Computed values

When SrLa2Ag2 intermetallic (space group Cmcm) is calculated with r2SCAN meta-GGA, the NN La–Ag separation is 3.18 Å and the NN Sr–Ag separation is 3.36 Å.
When Sc4MgRh2Ga intermetallic (space group R-3m) is calculated with r2SCAN meta-GGA, the real relative permittivity (n² − k²) at 633 nm is 1.1 and the imaginary relative permittivity (2nk) at 633 nm is 8.5.